1. Ni2Rh2Al5Si3 (space group Fmm2): PBEsol ΔEf -0.59 eV atom⁻¹